Simulation summary

Task: estimate the GGA-PBEsol result for a neutral Mg interstitial in BaMg4In8 [C2/m] (26-atom cell) (remark: doubtful).
Answer: DOS near E_F (about ±0.4 eV) 0.387 states/eV per atom

Q: What does r²SCAN give for the P_C defect (site 3 of 8) in TaNbC2 [R3m, #160] (doped with 4.17% phosphorus)?
A: The DOS near E_F (about ±0.4 eV) is 0.331 states/eV per atom.

Task: estimate the HSEsol result for a neutral C vacancy (next to 3 Hf and 3 Zr) in Hf2ZrC3 [C2/m] (24-atom cell).
Answer: DOS near E_F (about ±0.4 eV) 0.161 states/eV per atom

Task: estimate the HSE result for phi-AgIn2 [I4/mcm, #140] (remark: doubtful).
Answer: DOS near E_F (about ±0.4 eV) 0.318 states/eV per atom

Q: What does OFR2 give for the W_Nb defect in NbIr [P4/mmm, #123] (doped with 4.17% tungsten)?
A: The DOS near E_F (about ±0.4 eV) is 0.803 states/eV per atom.

Q: What does TM give for monoclinic Nb6C5?
A: The DOS near E_F (about ±0.4 eV) is 0.352 states/eV per atom.

Task: estimate the WC result for PbHgSn2Se4 [Cccm, #66].
Answer: DOS near E_F (about ±0.4 eV) 0.250 states/eV per atom

Q: What does r²SCAN give for Co substituting for Ni in HfNi4Au [F-43m] (1 in 16)?
A: The DOS near E_F (about ±0.4 eV) is 0.702 states/eV per atom, the near-E_F spin polarization is -21.94 %, the M_tot per cell is 3.436 Bohr magnetons and the largest atomic spin magnetic moment is 1.620 Bohr magnetons.

Q: What does HSE give for In6AlP3As4 [Cm, #8]?
A: The DOS near E_F (about ±0.4 eV) is 0.363 states/eV per atom.

Task: estimate the HSE result for TiTaGe [P31m, #157].
Answer: DOS near E_F (about ±0.4 eV) 0.558 states/eV per atom

Q: What does r²SCAN give for the C_i^0 defect in MgZr3Pd12 [P4/mmm, #123] (32-site supercell)?
A: The DOS near E_F (about ±0.4 eV) is 0.316 states/eV per atom.

Task: estimate the r2SCAN+rVV10 result for Ge substituting for Ti in AlB2-type TiB2 [P6/mmm] (1 in 8).
Answer: DOS near E_F (about ±0.4 eV) 0.216 states/eV per atom